{"compound": "Se₀.₅₆Ge₀.₄₄ glass", "method": "r2SCAN with HSE06's shift", "remark": "a learned potential made the glass; this method failed a lab check: Tauc gap, between like materials", "theoretical optical band gap Eg from the Tauc plot [eV]": 1.139}
{"compound": "amorphous Ge34Te57S9", "method": "r2SCAN with HSE06's shift", "remark": "a learned potential made the glass; this method failed a lab check: Tauc gap, between like materials", "theoretical optical band gap Eg from the Tauc plot [eV]": 0.565}
{"compound": "Zr₀.₈₆Ba₀.₁₄O₁.₈₆ glass", "method": "r2SCAN with HSE06's shift", "remark": "a learned potential made the glass", "theoretical optical band gap Eg from the Tauc plot [eV]": 5.095, "n at 633 nm": 2.103}
{"compound": "Te₀.₃₈Se₀.₃₆Ga₀.₂₆ glass", "method": "r2SCAN with HSE06's shift", "remark": "a learned potential made the glass; this method failed a lab check: Tauc gap, between like materials", "theoretical optical band gap Eg from the Tauc plot [eV]": 0.921}
{"compound": "Ti₀.₅₅Ge₀.₄₅Ox glass", "method": "r2SCAN with HSE06's shift", "remark": "a learned potential made the glass", "theoretical optical band gap Eg from the Tauc plot [eV]": 4.247, "n at 633 nm": 2.064}
{"compound": "Si₀.₇₈B₀.₂₂O₁.₈₉ glass", "method": "r2SCAN with HSE06's shift", "remark": "a learned potential made the glass", "theoretical optical band gap Eg from the Tauc plot [eV]": 8.461, "n at 633 nm": 1.451}
{"compound": "melt-quenched amorphous SiAlON (36.5 at.% Si, 5.9 at.% Al, 9.2 at.% O and 48.4 at.% N)", "method": "r2SCAN with HSE06's shift", "remark": "a learned potential made the glass", "theoretical optical band gap Eg from the Tauc plot [eV]": 4.679, "n at 633 nm": 1.979}
{"compound": "Se₀.₈₁S₀.₁Ge₀.₀₉ glass", "method": "r2SCAN with HSE06's shift", "remark": "a learned potential made the glass; this method failed a lab check: Tauc gap, between like materials", "theoretical optical band gap Eg from the Tauc plot [eV]": 1.601}
{"compound": "Si₀.₆₅Zn₀.₃₅O₁.₆₅ glass", "method": "r2SCAN with HSE06's shift", "remark": "a learned potential made the glass", "theoretical optical band gap Eg from the Tauc plot [eV]": 4.448, "n at 633 nm": 1.581}
{"compound": "Si₀.₇₇B₀.₂₃O₁.₈₉ glass", "method": "r2SCAN with HSE06's shift", "remark": "a learned potential made the glass", "theoretical optical band gap Eg from the Tauc plot [eV]": 8.385, "n at 633 nm": 1.465}
{"compound": "Se₀.₉₂Ag₀.₀₈ glass", "method": "r2SCAN with HSE06's shift", "remark": "a learned potential made the glass; this method failed a lab check: Tauc gap, between like materials", "theoretical optical band gap Eg from the Tauc plot [eV]": 1.035}
{"compound": "Se₀.₃₇Ge₀.₃₃S₀.₃ glass", "method": "r2SCAN with HSE06's shift", "remark": "a learned potential made the glass; this method failed a lab check: Tauc gap, between like materials", "theoretical optical band gap Eg from the Tauc plot [eV]": 1.788}
{"compound": "amorphous Al59Y28Hf13 oxide", "method": "r2SCAN with HSE06's shift", "remark": "a learned potential made the glass", "theoretical optical band gap Eg from the Tauc plot [eV]": 5.895, "n at 633 nm": 1.824}
{"compound": "amorphous Si75Mg25 oxide", "method": "r2SCAN with HSE06's shift", "remark": "a learned potential made the glass", "theoretical optical band gap Eg from the Tauc plot [eV]": 6.443, "n at 633 nm": 1.524}
{"compound": "amorphous Al74Ti26 oxide", "method": "r2SCAN with HSE06's shift", "remark": "a learned potential made the glass", "theoretical optical band gap Eg from the Tauc plot [eV]": 4.291, "n at 633 nm": 1.884}
{"compound": "Ge₀.₄₄Se₀.₃Si₀.₂₆ glass", "method": "r2SCAN with HSE06's shift", "remark": "a learned potential made the glass; this method failed a lab check: Tauc gap, between like materials", "theoretical optical band gap Eg from the Tauc plot [eV]": 0.818}